substitutional N at a top-layer Si site of the Si-terminated PtSi(011) surface, shortest axis b, longest axis c, nitrogen relaxes out of the lattice site
functional: RPBE on rescaled rev-vdW-DF2 geometries
remark: the same calculation in rev-vdW-DF2 missed its lab check on pure metals
E_form(N_Si) with respect to NH3(g) − 3/2 H2(g) and solid Si: 2.97 eV

theta-Al2O3 [C2/m], vacancy of Al next to a vacancy of O, charge +2, spin 3/2, on the Al site with 4 O at a mean 1.77 Å and the O site with 3 Al at a mean 1.83 Å, about Cs symmetry, nucleus: Al with 4 O at 1.75 to 1.80 Å, 3.39 Å from the atom with the most spin, mean of 2 alike
functional: r²SCAN on HSE06 geometries
remark: the ground state is unsure; the isotropic part lacks core polarization
isotropic hyperfine parameter a for ²⁷Al: -5.09 MHz
²⁷Al anisotropic hyperfine constant b (A∥ = a + 2b): 0.23 MHz

Br in place of one Rh atom 1.2 Å below the Rh(110) surface, Br relaxes off the site
functional: BEEF-vdW on rescaled rev-vdW-DF2 geometries
remark: the same calculation in rev-vdW-DF2 missed its lab check on pure metals
substitutional formation energy E_f (μ_Br from gaseous HBr minus 1/2 H2, μ_Rh from bulk solid Rh): -0.48 eV
segregation energy ΔE_seg referenced to a like site 5.2 Å beneath the surface (negative values favour this site): -3.56 eV

bare Mo(110) surface, Ru atom (in O2Ru; bonded to 2 O, and to 4 Mo of the surface) of reacted RuO4 (split into ORu (on Mo) and 3 × O (on Mo)), surface coverage 0.89 nm⁻²
functional: RPBE ΔSCF on r²SCAN+rVV10 geometries
remark: its lab check passed, but had no case like this; its calibration, in a metal, may not carry over; other products may be lower; less sure for a transition metal in a compound
Fermi-referenced Ru 3d5/2 XPS binding energy calibrated to a single measured peak: 279.24 eV

a-In–Ga–Zn–O with cation ratio In:Ga:Zn = 2:1:1, O atom (neighbours Ga at 1.84 Å (which has 3 O), In at 2.13 Å (6 O), In at 2.15 Å (6 O); 3.07 Å from the defect) at an O vacancy (charge 0; the missing O was bonded to 1 In, 1 Ga and 1 Zn; nearest metals Zn at 1.5 Å, Ga at 1.7 Å, In at 2.1 Å, Ga at 2.9 Å and Zn at 3.5 Å), broadened by 1 eV, energy scale aligned to the experimental peak of ZnO
functional: r²SCAN with half a core hole
remark: not checked against measurements; a learned potential made the glass
σ_peak (O K-edge absorption, 1st of 4 peaks): 1.05 Mb
O K-edge absorption cross section at the 2nd of 4 peaks: 0.74 Mb
O K-edge absorption cross section at the 3rd of 4 peaks: 0.92 Mb
O K-edge NEXAFS peak height (absolute cross section, 4th of 4 peaks): 0.52 Mb

β-ZrF4(100) surface, reaction Zr(PMe3)* + PMe3(g) → Zr(PMe3)2* at a top Zr atom (originally bonded to 6 F), 1.54 nm² surface cell
functional: r²SCAN+rVV10
remark: not checked against measurements; a state may be metastable
energy change on ligand uptake: -0.50 eV

a free-standing (010) film of 8 cation layers cut from monoclinic (P21/c) ZrO2, bare
functional: r²SCAN+rVV10
remark: not checked against measurements
average bond length in cation layer 1 from the surface (averaged over both surfaces): 2.092 Å
average bond length in cation layer 2 from the surface (averaged over both surfaces): 2.145 Å
average bond length in cation layer 3 from the surface (averaged over both surfaces): 2.139 Å
average bond length in cation layer 4 from the surface (averaged over both surfaces): 2.141 Å

indium zinc oxide (amorphous, 1 In per 3 Zn), Zn atom (bonded to 4 O; 3.69 Å from the defect) at an O vacancy holding one H (charge +1; as H on metal; the missing O was bonded to 1 In and 3 Zn; nearest metals In at 1.9 Å, Zn at 2.0 Å, Zn at 2.0 Å, Zn at 2.3 Å and Zn at 3.4 Å)
functional: DFT-r2SCAN
remark: not checked against measurements; a learned potential made the glass; includes a lasting rearrangement of the glass; without the cell's charged background, about 0.2 eV higher per unit of positive charge; with the core hole its sign may differ
Zn 1s binding energy shift without final-state effects, relative to the Zn average in the defect-free film: 0.22 eV
Zn 1s binding energy shift without final-state effects, relative to the same atom in the absence of the defect: -0.32 eV

interstitial Mo in amorphous Al2O3, q = +2, midgap Fermi level, mean over the most stable site in each supercell
functional: DFT-r2SCAN
remark: not checked against measurements; a learned potential made the glass; the glass settled further in some cells
solution energy with respect to elemental bulk Mo: 2.73 eV
incorporation energy relative to an isolated Mo atom: -2.89 eV

zinc-blende GeSi, platinum on the germanium site, ordered structure, neutral charge state, defect concentration 1×10²⁰ cm⁻³
functional: r²SCAN + T-matrix and Boltzmann transport
remark: this method missed its lab check; rough, as its electronic state depends on the k-points; the real, disordered material conducts heat much less well; rough, as an atom is too loosely held to be harmonic
average phonon-defect scattering rate at 0.5 THz due to force-constant changes only: 31 ns⁻¹
average phonon-defect scattering rate at 1 THz due to force-constant changes only: 150 ns⁻¹
average phonon-defect scattering rate at 1.5 THz due to force-constant changes only: 51 ns⁻¹
average phonon-defect scattering rate at 2 THz due to force-constant changes only: 38 ns⁻¹
average phonon-defect scattering rate at 3 THz due to force-constant changes only: 60 ns⁻¹
average phonon-defect scattering rate at 4 THz due to force-constant changes only: 71 ns⁻¹

reaction Ti(cyclo[CCHCHCHCH])(N(CH3)2)3* → Ti(N(CH3)2)3* + cyclo[CCHCHCHCH]* on Si-terminated C54-TiSi2(111)
functional: optB88-vdW//rev-vdW-DF2
remark: this method puts whole depositions too far uphill; the surface itself rearranges
reaction energy with each species adsorbed separately: -0.13 eV

polar orthorhombic (Pca21) HfO2 with Ce on 25% of the cation sites, stress-free, one quasi-random Hf24Ce8O64 cell
functional: r²SCAN+rVV10
cell volume per cation: 35.17 Å3
mean polar shift of the anions from ideal fluorite positions: 0.238 Å

zinc-blende-type Ga0.75Sc0.25N alloyed with Gd at a cation fraction of 4.17%, zero stress, one Ga34Sc12Gd2N48 special quasirandom structure (SQS)
functional: DFT (LDA)
remark: not checked against measurements
E − Ewz: 58.9 meV per formula unit

N-for-O substitution in amorphous In-Ga oxide with 1 In to every 1 Ga, O site originally coordinated by two Ga (1.84, 1.85 Å) and one In (2.18 Å), Fermi level at the CBM, referenced to ½N2 and ½O2
functional: HISS
remark: a learned potential made the glass; not checked against measurements, and a related check on crystals missed; a single hole may be bound too weakly; one site in one model
formation energy in charge state 0: 4.79 eV

wurtzite-structure Al0.75Sc0.25N with 2.08% of its cation sites occupied by Lu, zero external stress, single Al35Sc12LuN48 SQS cell, concerted ferroelectric switching via layered hexagonal geometry
functional: DFT-r2SCAN
remark: not checked against measurements
polarization switching barrier: 128.0 meV per formula unit
E_reversed − E_initial (dopants fixed in place): 7.4 meV per formula unit
spontaneous polarisation along c, taken as half the switched charge: 116.4 μC cm⁻²

cluster of 5 Ir atoms on Ru(0001), lowest-lying isomer found, unreacted with the support
functional: RPBE
remark: the same calculation in r2SCAN+rVV10 missed its lab check; a larger cell may hold a lower, longer shape
island binding energy per atom with respect to well-separated adatoms (> 0 if bound): 0.43 eV
detachment energy of one atom to an isolated adatom: 0.76 eV
formation energy per metal atom (reference: bulk metal): 0.67 eV
Eb/n relative to isolated gas-phase atoms (positive = bound): 5.86 eV
E_3 + E_2 − EN (adsorbed clusters, N the total number of atoms): 0.96 eV

Ge(100)-(2×1), with one SH and one H on each dimer, and every SH on the same side of the row, surface S atom (bonded to H and Ge; 0.1 Å below the surface's top heavy atom; one of 4 alike)
functional: PBEsol ΔSCF on r²SCAN+rVV10 geometries
remark: its lab check passed, but had no case like this
S 2p3/2 photoelectron peak position on a vacuum-referenced binding-energy scale calibrated with one experimental line: 167.11 eV

the aqueous conversion of [Zr(C3H6NO2)(OH)3(H2O)] (octahedral, singlet, ligand bound by 1 amine N and 1 carboxyl O) to [Zr(C3H7NO2)(OH)4(H2O)] (octahedral, singlet, ligand bound by 1 carboxyl O, protonated at amine N), balanced by liquid water; ligand, in any protonation state: L-alaninate
functional: ωB97M-V/SMD//B3LYP-D4 with 12 explicit outer waters and a learned potential's vibrations
remark: not checked against measurements; unsure by about 10 kJ/mol
standard-state Gibbs free energy change (25 °C): 11.0 kJ/mol

(0001) surface of β-Si3N4 with 6.0 OH and 6.0 NH groups per square nanometre, reaction [C4H12NSi]* + Ru(tmm)(CO)3 → [C4H12NSi]Ru(tmm)(CO)2* + CO (Ru(tmm)(CO)3 = tricarbonyl(trimethylenemethane)ruthenium) at a full inhibitor layer of bis(dimethylamino)dimethylsilane (bound by SiMe2(NMe2)2 + H* → SiC4H12N* + C2H7N; 2.0 per nm²), surface cell area 1.50 nm², p = 10 Pa
functional: transition-state theory on r²SCAN+rVV10
remark: not checked against measurements; the slab has a lower form; with estimated vibrations
Arrhenius desorption energy E_des of the gaseous product, T = 250 °C: 0.13 eV
lg(A/s⁻¹), desorption of the gaseous product, T = 250 °C: 14.2
log10 of the rate coefficient for desorption of the gaseous product in s⁻¹ at 250 °C: 12.9

Au vacancy on Al-terminated fluorite AuAl2(111), unreconstructed surface, lowest-energy termination
functional: DFT-PBEsol
remark: the same calculation in r2SCAN missed its lab check on pure metals' adatoms; its lowest form is Al vacancy plus Al on Au's site; a lower path may exist; this ideal face wouldn't be stable in equilibrium
migration barrier: 1.30 eV
total activation energy of diffusion (E_form + E_mig), stoichiometric crystal at 300 °C: 2.42 eV
saddle-point energy relative to the unreconstructed defect: 0.78 eV

dissociative electron ionisation of an isolated SbF molecule (products: Sb, F⁺, 2 e⁻)
functional: r²SCAN-D4//ωB97X-D3(BJ)
remark: not checked against measurements
Eth (thermochemical, 0 K): 21.73 eV

gas-phase dissociation MoCp(NO) → MoCp + NO
functional: B2GP-PLYP-D3(BJ)//ωB97X-D3(BJ)
remark: not checked against measurements; a ground state's spin is unsure
0 K bond dissociation energy: 3.25 eV

amorphous InGaZnO4, Zn atom (bonded to 3 O and 1 H; to 4 O without the defect; 1.74 Å from the defect) at interstitial H (charge -1; as H on metal; nearest metals Ga at 1.7 Å, Zn at 1.7 Å, Ga at 3.0 Å, In at 3.3 Å and Ga at 3.4 Å)
functional: HSE06 on r²SCAN geometries
remark: such values missed their lab check; a learned potential made the glass; the structure isn't a minimum in HSE06; usually not the lowest form at this charge
nuclear quadrupole coupling constant C_Q of ⁶⁷Zn: -19.5 MHz

Rh self-diffusion along the coincidence interface of Rh(111) with two sheets of graphene, matched at 13:16 surface cells, rotated by 13.9°, graphene strained by -1.6% and -1.6%
functional: r²SCAN+rVV10
remark: the same calculation in r2SCAN missed its lab check; an idealized interface
Rh vacancy migration energy along [-101]: 1.46 eV
Rh vacancy migration energy along [1-21]: 1.46 eV
Em^SIA along [-101] for Rh: 0.86 eV
Em^SIA along [1-21] for Rh: 0.86 eV

Ni2Si thermal ALD recipe (first pulse: Ni(CH2CHCH2)2, second pulse: SiH4, substrate: Ni-terminated δ-Ni2Si(100), axis convention: b < a < c), doses: 10 Pa for 2 s then 100 Pa for 10 s, with 5 s purges
functional: a mean-field microkinetic model on optB88-vdW//rev-vdW-DF2 (worse than guessing on published processes)
remark: this model missed its lab check; growth from the precursor alone may be false; the precursor already loosens a ligand as it lands; the model has no sink for the precursor's carbon, so any that stays limits growth; saturation is unsure, as dense layers rebuild the surface; self-limited growth, off the film's composition, with solid C favoured
net areal density of Ni atoms added per cycle at 100 °C: 2.7 atoms/nm²
net areal density of Si atoms added per cycle at 100 °C: 5.4 atoms/nm²

gas-phase ion-pair formation e⁻ + TiCp2Me → TiCpMe⁺ + Cp⁻ + e⁻
functional: PBE0-D3(BJ)//ωB97X-D3(BJ)
remark: not checked against measurements
Eth (thermochemical, 0 K): 8.30 eV

one He atom on free-standing monolayer h-BN with a six-atom hole (one ring) whose 6 rim atoms each carry one H
functional: transition-state theory on rev-vdW-DF2 on r²SCAN+rVV10 geometries
remark: not checked against measurements; rough, by a factor of ten or more; no tunnelling
log10 k (through-sheet barrier-crossing rate k in s⁻¹ per opening, from gas at 1 bar, 25 °C): -1.3
log10 k (through-sheet barrier-crossing rate k in s⁻¹ per opening, from gas at 1 bar, 400 °C): 3.4

freestanding HfO2 membrane with (-111) faces and 6 cation layers, derived from the monoclinic P21/c polymorph, gadolinium doping in the outermost cation plane, 2 Gd in place of Hf plus 1 O vacancy per 44 Å², bare surfaces
functional: r²SCAN+rVV10
remark: not checked against measurements; the k-mesh can miss a band edge; 4f levels left out
ionization potential (IP) at the face nearest the dopants: 5.66 eV
IE (face away from the dopants): 6.84 eV
electron affinity (EA) at the face closest to the dopants: 1.70 eV
EA (far face): 2.88 eV
computed bandgap (counting any surface states): 4.0 eV

initially bare AlN(10-10), after adsorbing 8.6 H per nm², 0.93 nm² cell
functional: r²SCAN+rVV10
q_Al from Bader analysis before modification, averaged over surface Al that will bond to 1 added H: 2.43 e
Q_Bader (mean, after modification) of surface Al bonded to 1 added H: 2.45 e
initial mean bond distance to back-bonded N neighbours, intact bonds, for surface Al that takes up 1 added H: 1.810 Å
avg. Al-N back bond length, modified surface, intact bonds, surface Al with 1 added H: 1.900 Å

3C-SiC [F-43m], Sb on C's site, in the growth that favours it most, with chemical potentials relative to the elements of 0 eV for Sb and -0.59 eV for C
functional: r²SCAN with HSE06 band edges + a hydrogenic model with r²SCAN's band mass
remark: not converged with the cell's size; not checked against measurements
formation energy (charge 0, Fermi level at VBM): 7.00 eV

clean MgO(100) surface, Ga atom (bonded to 3 C, and to O of the surface) of intact adsorbed GaMe3, surface coverage 0.71 nm⁻²
functional: HSE06 ΔSCF on r²SCAN+rVV10 geometries
remark: not checked against measurements
Ga 2p3/2 core-level shift (CLS) from gallium coordinated to 3 C in an isolated GaMe3 molecule: -2.26 eV

diamond (carbon), substitutional calcium, q = -1, S = 1/2, no scattering by free electrons or holes
functional: HSE06 (partly with r²SCAN force constants) + T-matrix and Boltzmann transport
remark: the same calculation in r2SCAN missed its lab check on dopants that give free carriers; leaves out scattering by the defect's spin or reorientation; from a small supercell, whose images affect the defect strongly
lattice thermal conductivity at 300 K for a defect concentration of 1 × 10¹⁷ cm⁻³: 2580 W m-1 K-1
300 K lattice thermal conductivity at a defect density of 1E18 cm-3: 2370 W m-1 K-1
kL (300 K, defect conc. 1e19 cm⁻³): 1550 W m-1 K-1
lattice thermal conductivity at 300 K for a defect concentration of 1 × 10²⁰ cm⁻³: 503 W m-1 K-1